DFT results

formula  system  functional  remark  result
H/Ru(0001) (1 ML, fcc hollow)  surface Ru atom (bonded to H and 9 Ru, and to C of the adsorbate; level with the adsorbate-free surface's top heavy atom) beside reacted 3-hexyne (turned into C6H11 (with H from the slab, on H and Ru)), coverage 0.99 per nm²  r2SCAN ΔSCF on r2SCAN+rVV10 geometries  its lab check passed, but had no case like this; other products may be lower  Ru 3d5/2 core-electron binding energy (CEBE) from EF on a scale anchored to one measured line 279.78 eV; ΔBE(Ru 3d5/2) vs. the substrate peak -0.21 eV; initial-state part of BE(Ru 3d5/2) − BE(substrate Ru 3d5/2) -0.21 eV; Ru 3d5/2 final-state shift vs. the substrate line 0.00 eV
clean (110) surface of RuAl  surface Ru atom (bonded to 6 Al and 4 Ru, and to C and O of the adsorbate; 0.1 Å above the adsorbate-free surface's top heavy atom) beside intact adsorbed HCOOH, coverage 1.00 per nm²  PBEsol ΔSCF on r2SCAN+rVV10 geometries  its lab check passed, but had no case like this; its calibration, in a metal, may not carry over; at best metastable, as a reacted form is lower  Ru 3d5/2 core-electron binding energy (CEBE) from EF on a scale anchored to one measured line 279.16 eV